First-principles data

Q: What does PBEsol give for La-doped m-HfO₂ (P21/c, 12.5% cation substitution, charge-compensating vacancies at 3.12% of O sites, dopants sequentially filling neighboring cation planes normal to the polar-phase b axis) (σ = 0, Hf₂₈La₄O₆₂ supercell) (remark: not checked against measurements)?
A: The tr(ε∞)/3 is 4.92.

Q: What does LDA give for m-HfO₂ (P21/c) with 3.12% Se on the anion sublattice (σ = 0, Hf₃₂O₆₂Se₂ supercell) (remark: not checked against measurements)?
A: The tr(ε∞)/3 is 5.33.

Q: What does LDA give for polar orthorhombic (Pca21) ZrO2 with Ho on 12.5% of the cation sites and compensating vacancies on 3.12% of the O sites (stress-free, one quasi-random Zr28Ho4O62 cell) (remark: not checked against measurements; a more distorted form of the stress-free polar phase is lower)?
A: The tr(ε∞)/3 is 5.29.

Q: What does PBEsol give for V,N-codoped t-ZrO₂ (P42/nmc) with 6.25% V on the cation sublattice and 3.12% N on the anion sublattice (fully relaxed, single Zr₃₀V₂O₆₂N₂ SQS) (remark: not checked against measurements)?
A: The tr(ε∞)/3 is 5.81.

Q: What does LDA give for Ba-W co-doped m-Hf₀.₅Zr₀.₅O₂ (P21/c), 3.12 cat% Ba and 3.12 cat% W (fully relaxed, single Hf₁₅Zr₁₅BaWO₆₄ SQS) (remark: not checked against measurements)?
A: The tr(ε∞)/3 is 5.27.

Task: estimate the LDA result for monoclinic (P21/c) ZrO2 with Mg on 6.25% of the cation sites and W on 6.25% of the cation sites (stress-free, one quasi-random Zr28Mg2W2O64 cell) (remark: not checked against measurements).
Answer: tr(ε∞)/3 5.37

Q: What does r2SCAN give for Ho-doped monoclinic Hf₀.₅Zr₀.₅O₂ (P21/c) with Ho on 12.5% of cation sites and charge-compensating vacancies on 3.12% of O sites (fully relaxed, single Hf₁₄Zr₁₄Ho₄O₆₂ SQS) (remark: not checked against measurements)?
A: The tr(ε∞)/3 is 4.57.